r²SCAN+rVV10 on r²SCAN geometries gives one impact of a neutral 35 eV Ar atom on bare Si(100)-p(2×2) surface with asymmetric dimers (launched straight down at a 0 K slab, toward a spot 0.1 Å from the highest Si atom, on a line 0.10 Å from a top Si and 1.82 Å from another Si 1.4 Å below the top) (remark: not checked against measurements; one trajectory, not a mean) a permanent energy change of the relaxed substrate and any sputtered or scattered species at rest, referenced to the unbombarded substrate and free projectile of 4.71 eV. r²SCAN+rVV10 on r²SCAN geometries gives one impact of a neutral 5 eV O atom on uncovered (-111) face of HfO2 in the monoclinic phase (incident along the normal, on a line that passes 0.80 Å from O 1.2 Å below the top and 1.59 Å from Hf 1.2 Å below the top, slab at 0 K) (remark: not checked against measurements; one trajectory, not a mean) a lasting energy change (of the relaxed slab holding the O and whatever left it, at rest, over the untouched slab and the free projectile) of -2.47 eV.